Calculated properties

| crystal | space group | theory | one-dimensional rms displacement of Ba atoms at 298 K [angstrom] | one-dimensional rms displacement of V atoms at 298 K [angstrom] | one-dimensional rms displacement of O atoms at 298 K [angstrom] |
|---|---|---|---|---|---|
| V$_{4}$Ba$_{3}$O$_{13}$ | C2/c | DFT (r2SCAN) | 0.114 | 0.108 | 0.149 |